First-principles data

crystal, space group, method, bulk modulus [GPa], expt.
TiC, "Fm-3m, #225", r²SCAN, 263, "bulk modulus 242 GPa (cubic, polycrystal, 293 K)"
Zr, "P63/mmc, #194", r²SCAN, 95, "Zr (hcp, P63/mmc): bulk modulus 89.8 GPa (polycrystal, 298 K)"
Nb2N, "P-31m, #162", r²SCAN, 270, -
VN, "P-6m2, #187", r²SCAN, 359, "VN (B1, Fm-3m): bulk modulus 268 GPa (film on MgO substrate)"
Mo, Im-3m, r²SCAN, 273, bulk modulus 261 GPa (293 K)